DFT results

When a 6-layer stack of WS2 in AbA BcB CaC AbA BcB CaC stacking (sites lettered from the bottom, anions in capitals) is calculated with DFT (LDA) (remark: not checked against measurements; the LDA lacks long-range dispersion), the interlayer binding energy per interface is 12.10 meV Å⁻².